Computed values

We ran r2SCAN+rVV10 on rescaled rev-vdW-DF2 geometries on Si/Ti-terminated Ti$_5$Si$_3$(0001) with one outermost Si atom replaced by Ir (remark: the same calculation in rev-vdW-DF2 missed its lab check on pure metals; the slab may have a lower magnetic state; reference state: run without spin, though it may be magnetic) and found that its energy of the impurity at this site relative to the same kind of site 5.1 Å deep (negative means more stable here) is -0.10 eV.

When one rhodium atom incorporated on the silicon sublattice in the outermost plane of the silicon-terminated (011) face of IrSi (axes b < a < c) is calculated with BEEF-vdW on rescaled rev-vdW-DF2 geometries (remark: the same calculation in rev-vdW-DF2 missed its lab check on pure metals; reference state: a whole plane shifted sideways, so it may depend on the slab's size), the energy of the impurity at this site relative to the same kind of site 4.5 Å deep (negative means more stable here) is -1.03 eV.

When a single Ta_N substitution 2.4 Å below the N-terminated (10$\bar{1}$1) surface of ε-TaN (Ta relaxes off the site) is calculated with rev-vdW-DF2 (remark: this method missed its lab check on pure metals; metastable, as a structure with a displaced host atom lies over 1 eV lower; reference state: metastable, as a structure with a displaced host atom lies over 1 eV lower), the energy of the impurity at this site relative to the same kind of site 4.8 Å deep (negative means more stable here) is -2.13 eV.

When O interstitial at the (10$\bar{1}$1) coherent twin boundary in hexagonal Ru in P6$_3$/mmc is calculated with r²SCAN (remark: not checked against measurements), the segregation energy at the lowest-energy site in the fault (negative = bound) is -0.812 eV.

We ran PBEsol on r2SCAN geometries on Ru substituting for Pt at the unstable stacking fault for 1/6[11$\bar{2}$] slip on (111) in cubic Pt in Fm$\bar{3}$m (remark: not checked against measurements; this method finds another magnetic state) and found that its E$_{seg}$ at the site nearest the fault plane, negative for binding is 0.031 eV and its minimum segregation energy among sites near the fault, negative if attractive is -0.034 eV.

We ran BEEF-vdW on rescaled rev-vdW-DF2 geometries on C in place of one Al atom in the top plane of the Al-terminated NiAl(100) surface (C relaxes off the site) (remark: the same calculation in rev-vdW-DF2 missed its lab check on pure metals; reference state: a host atom moved far off its site; reference state: metastable, as a structure with a displaced host atom lies lower) and found that its energy of the impurity at this site relative to the same kind of site 5.7 Å deep (negative means more stable here) is -2.83 eV.

When Si on Mo's site at the stacking fault on (110) in MoSi2 in I4/mmm (with a shift of 1/4[1-11]) is calculated with r²SCAN (remark: not checked against measurements; a lower structure may be missing), the E$_{seg}$ at the site nearest the fault plane, negative for binding is -0.552 eV.

We ran PBEsol on r2SCAN geometries on V on Ta's site at the top of the slip by 1/2[1-11] on (110) in Ta in Im-3m (remark: not checked against measurements; this method finds another magnetic state) and found that its segregation energy E$_{seg}$ on the site near the fault with the lowest r2SCAN energy, which this method does not place lowest, negative when bound is -0.012 eV.

We ran PBEsol on r2SCAN geometries on Na occupying an interstitial site at a (4,2)-type single Shockley fault lying in the (0001) plane of hexagonal CSi in P6$_3$mc (6H polytype, Zhdanov numbers counted towards the Si face, charge +1) (remark: not checked against measurements) and found that its segregation energy E$_{fault}$ − E$_{far}$ for the lowest site near the polar fault's middle, with E$_{far}$ taken on the side where the guest's energy is lower is 0.043 eV.